First-principles data

* Sc₃Ta₂S₁₀ [C2/m]: r2SCAN+D4 shear modulus μ 22 GPa, Young modulus 56 GPa
* Ba₇Bi₃O₂ [I4/mmm]: r2SCAN+rVV10 shear modulus μ 19 GPa, Young modulus 49 GPa
* LiMg₂Pd [Fm3̄m]: DFT (r2SCAN) shear modulus μ 30 GPa, Young modulus 77 GPa
* Mg₄TiPd₅ [Cmmm]: DFT (r2SCAN) shear modulus μ 39 GPa, Young modulus 104 GPa
* Al4SiC4 [P63mc]: DFT (r2SCAN) shear modulus μ 136 GPa, Young modulus 325 GPa
* YBO₃ [R3̄c]: r2SCAN+rVV10 shear modulus μ 59 GPa, Young modulus 157 GPa
* HfSn2O6 [Pmma]: DFT (r2SCAN) shear modulus μ 101 GPa, Young modulus 262 GPa
* Y2C2Te [Pnma]: r2SCAN+rVV10 shear modulus μ 45 GPa, Young modulus 115 GPa